TiSi2 in Cmcm, Cl migration by the interstitial mechanism, on the way Cl takes a site of Si and pushes that atom out, at the highest saddle for diffusion within the (010) plane, Cl next to 4 Si and 1 Ti, host Si displaced off the lattice sites
functional: DFT-r2SCAN
energy ħω of the lower of the two Cl modes transverse to the diffusion path (frozen lattice): 19 meV
higher vibrational energy ħω of Cl perpendicular to the migration path (host atoms fixed): 49 meV

niobium diboride in P6/mmm, interstitial chlorine atom (Cl_{i}), additional low-lying site, Cl in 2-fold B coordination, offset by 1.11 Å from the nearest unrelaxed B position
functional: DFT-r2SCAN
remark: the real crystal is probably full of vacancies, unlike this ideal one
Cl vibrational energy ħω (lowest of three modes, frozen host lattice): 54 meV
Cl vibrational energy ħω (middle of three modes, frozen host lattice): 58 meV
highest vibrational mode energy ħω of Cl (host atoms fixed): 69 meV

ditantalum nitride in P-31m, interstitial chlorine atom (Cl_{i}), alternative low-energy Cl site with 6 Ta + 1 N neighbours, host N atoms pushed off their lattice sites, 2.06 Å from the closest ideal Ta site
functional: DFT-r2SCAN
Cl vibrational energy ħω (lowest of three modes, frozen host lattice): 45 meV
Cl vibrational energy ħω (middle of three modes, frozen host lattice): 45 meV
highest vibrational mode energy ħω of Cl (host atoms fixed): 48 meV